hydroxylated α-Al2O3(0001), with 15.3 bridging OH per nm², reaction O-H* + Mg(EtCp)2 → O-Mg(EtCp)* + EtCpH (first ligand exchange), 1.37 nm² cell; transition-state theory on r2SCAN+rVV10 (remark: this method missed its lab check on barriers); log10 of the rate constant of crossing the barrier in s⁻¹ (from the adsorbed state, 100 °C) 2.1; log10 of the rate constant of crossing the barrier in s⁻¹ (from the adsorbed state, 200 °C) 4.4; log10 of the rate constant of crossing the barrier in s⁻¹ (from the adsorbed state, 300 °C) 5.9; log10 of the rate constant of crossing the barrier in s⁻¹ (from the adsorbed state, 400 °C) 7.0
otherwise H-terminated Ge(001)-(2×1), reaction Ga(C2H5)3(g) → Ga(C2H5)2* + C2H5* (dissociative adsorption) at the two atoms of one dimer (bare Ge and bare Ge), cell cross-section 2.56 nm² parallel to the surface; transition-state theory on r2SCAN+rVV10 (remark: this method missed its lab check on barriers); log10 of the rate constant of crossing the barrier in s⁻¹ (from the adsorbed state, 300 °C) 8.3; log10 of the rate constant of crossing the barrier in s⁻¹ (from the adsorbed state, 400 °C) 8.9; log10 of the rate constant of crossing the barrier in s⁻¹ (from the adsorbed state, 500 °C) 9.4
otherwise clean Si(111)-2×2 with adatoms, reaction F* + H* → HF(g) (recombinative desorption) at an adatom and the nearest rest atom (Si-F and Si-H), 1.54 nm² cell; transition-state theory on HSE06-D3(BJ)//r2SCAN+rVV10 (remark: r2SCAN+rVV10 missed its lab check on barriers; the products lie above the transition state); log10 of the rate constant of crossing the barrier in s⁻¹ (400 °C) -7.4; log10 of the rate constant of crossing the barrier in s⁻¹ (600 °C) -2.6; log10 of the rate constant of crossing the barrier in s⁻¹ (800 °C) 0.4; log10 of the rate constant of crossing the barrier in s⁻¹ (1000 °C) 2.5
α-cristobalite SiO2(101) with a surface Cl concentration of 4.9 × 10¹⁴ atoms/cm², etch step (*O)2SiCl2 + HCl(g) + H2O(g) → (*O)SiCl3 + *OH + H2O(g) (HCl breaking the Si-O back bond, with H2O as the proton's relay; once the site has reacted with 1 HCl), computational cell spanning 1.63 nm² in the surface plane; transition-state theory on r2SCAN+rVV10 (remark: this method missed its lab check on barriers); log10 of the rate constant of crossing the barrier in s⁻¹ (from the adsorbed state, 25 °C) -16.2; log10 of the rate constant of crossing the barrier in s⁻¹ (from the adsorbed state, 250 °C) -5.2; log10 of the rate constant of crossing the barrier in s⁻¹ (from the adsorbed state, 600 °C) 0.5
β-Si3N4(0001) with 6.0 NH2 and 6.0 NH per nm², reaction N-Zr(C5H5)(NMe2)2* + N2H4 → N-Zr(C5H5)(NMe2)(NHNH2)* + HNMe2 (co-reactant's ligand exchange; following N-H* + ZrCp(NMe2)3 → N-Zr(C5H5)(NMe2)2* + HNMe2; the grafted Zr is bonded to one NH of the surface), 1.50 nm² cell; transition-state theory on r2SCAN+rVV10 (remark: this method missed its lab check on barriers); log10 of the rate constant of crossing the barrier in s⁻¹ (from the adsorbed state, 300 °C) 5.7; log10 of the rate constant of crossing the barrier in s⁻¹ (from the adsorbed state, 400 °C) 6.6
hydroxylated In2O3 (bixbyite) (111), 3.4 bridging OH/nm^2, reaction O-SnMe(NMe2)2* + H2O → O-SnMe(NMe2)(OH)* + HNMe2 (co-reactant's ligand exchange; following O-H* + SnMe(NMe2)3 → O-SnMe(NMe2)2* + HNMe2; the grafted Sn is bonded to one O of the surface), cell cross-section 1.78 nm² parallel to the surface; transition-state theory on rev-vdW-DF2//r2SCAN+rVV10 (remark: r2SCAN+rVV10 missed its lab check on barriers; the barrier may be largely the molecule's release from another site); log10 of the rate constant of crossing the barrier in s⁻¹ (from the adsorbed state, 300 °C) 9.2; log10 of the rate constant of crossing the barrier in s⁻¹ (from the adsorbed state, 400 °C) 9.7
hydroxylated β-Ga2O3(010) with a terminal-OH coverage of 5.8 per nm² and a bridging-OH coverage of 5.8 per nm², reaction O-H* + Sn(iPr)(NMe2)3 → O-Sn(iPr)(NMe2)2* + HNMe2 (first ligand exchange), cell cross-section 1.37 nm² parallel to the surface; transition-state theory on r2SCAN+rVV10 (remark: this method missed its lab check on barriers; a lower path may exist); log10 of the rate constant of crossing the barrier in s⁻¹ (from the adsorbed state, 100 °C) 11.7; log10 of the rate constant of crossing the barrier in s⁻¹ (from the adsorbed state, 200 °C) 12.0; log10 of the rate constant of crossing the barrier in s⁻¹ (from the adsorbed state, 300 °C) 12.1
amorphous InGaZnO4 surface with 6.9 OH groups per square nanometer, reaction O-H* + SiMe3(NHSiMe3) → O-SiMe3* + SiMe3(NH2) (first ligand exchange), calculated in a cell of 1.16 square nanometers; transition-state theory on r2SCAN+rVV10 (remark: this method missed its lab check on barriers; one patch of a glass that a learned potential made); log10 of the rate constant of crossing the barrier in s⁻¹ (from the adsorbed state, 100 °C) -4.0; log10 of the rate constant of crossing the barrier in s⁻¹ (from the adsorbed state, 200 °C) -0.6; log10 of the rate constant of crossing the barrier in s⁻¹ (from the adsorbed state, 300 °C) 1.5; log10 of the rate constant of crossing the barrier in s⁻¹ (from the adsorbed state, 400 °C) 3.0
clean Si(001)-2×1, with its top three layers of Ge, reaction SiH4(g) → SiH3* + H* (dissociative adsorption) at the two atoms of one dimer (bare Ge and bare Ge), 2.36 nm² cell; transition-state theory on r2SCAN+rVV10 (remark: this method missed its lab check on barriers); log10 of the rate constant of crossing the barrier in s⁻¹ (from the adsorbed state, 800 °C) 9.1; log10 of the rate constant of crossing the barrier in s⁻¹ (from the adsorbed state, 1000 °C) 9.5
clean w-ZnO(10-10), ligand transfer O* + GeF4 → O-GeF3* + F*, which hands F to a top Zn atom (originally bonded to 3 O), simulation cell with a 1.34 nm² cross-section parallel to the surface; transition-state theory on rev-vdW-DF2//r2SCAN+rVV10 (remark: not checked against measurements; a higher saddle may lie on the way; the saddle covers only a later part of the step); log10 of the rate constant of crossing the barrier in s⁻¹ (from the adsorbed state, 150 °C) 4.0; log10 of the rate constant of crossing the barrier in s⁻¹ (from the adsorbed state, 250 °C) 5.5; log10 of the rate constant of crossing the barrier in s⁻¹ (from the adsorbed state, 350 °C) 6.5
otherwise clean GaAs(110) surface, reaction SiH3* → SiH2* + H* (decomposition of an adsorbed fragment; the group's H moves to a surface Ga atom that is two bonds from its site, and its Si atom bonds to a surface As atom that is three or more bonds from its site) at two bonded surface atoms (Ga-SiH3 and As-H), cell cross-section 1.35 nm² parallel to the surface; transition-state theory on HSE06-D3(BJ)//r2SCAN+rVV10 (remark: r2SCAN+rVV10 missed its lab check on barriers); log10 of the rate constant of crossing the barrier in s⁻¹ (400 °C) 4.2; log10 of the rate constant of crossing the barrier in s⁻¹ (550 °C) 5.6; log10 of the rate constant of crossing the barrier in s⁻¹ (700 °C) 6.5
clean InN(11-20), reaction Ga(C2H5)3(g) → Ga(C2H5)2* + C2H5* (dissociative adsorption; Ga(C2H5)2 goes to the N atom and C2H5 to the In atom) at two bonded surface atoms (bare In and bare N), 1.40 nm² cell; transition-state theory on RPBE//r2SCAN+rVV10 (remark: r2SCAN+rVV10 missed its lab check on barriers); log10 of the rate constant of crossing the barrier in s⁻¹ (from the adsorbed state, 400 °C) 11.8; log10 of the rate constant of crossing the barrier in s⁻¹ (from the adsorbed state, 550 °C) 12.0; log10 of the rate constant of crossing the barrier in s⁻¹ (from the adsorbed state, 700 °C) 12.1
otherwise clean GaN(10-10) surface, reaction OH* + H* → O* + H2(g) (elimination from an adsorbed fragment; the group's H leaves with the other site's H, and its O atom bonds to that site) at two bonded surface atoms (Ga-OH and N-H), cell cross-section 1.32 nm² parallel to the surface; transition-state theory on RPBE//r2SCAN+rVV10 (remark: not checked against measurements); log10 of the rate constant of crossing the barrier in s⁻¹ (700 °C) -10.4; log10 of the rate constant of crossing the barrier in s⁻¹ (900 °C) -6.4; log10 of the rate constant of crossing the barrier in s⁻¹ (1100 °C) -3.7
amorphous Si2N2O with 1.7 NH2, 3.4 OH and 3.4 NH per nm², reaction NH2* + MeOH → OMe* + NH3 (surface group's replacement), calculated in a cell of 1.18 square nanometers; transition-state theory on HSE06-D3(BJ)//r2SCAN+rVV10 (remark: not checked against measurements; a more strongly bound state lies off this path; its edge-sharing tetrahedra may be unusually reactive; one patch of a glass that a learned potential made; the gas binds more strongly elsewhere, from where a barrier would be higher); log10 of the rate constant of crossing the barrier in s⁻¹ (from the adsorbed state, 100 °C) -2.7; log10 of the rate constant of crossing the barrier in s⁻¹ (from the adsorbed state, 200 °C) 0.5; log10 of the rate constant of crossing the barrier in s⁻¹ (from the adsorbed state, 300 °C) 2.5; log10 of the rate constant of crossing the barrier in s⁻¹ (from the adsorbed state, 400 °C) 4.0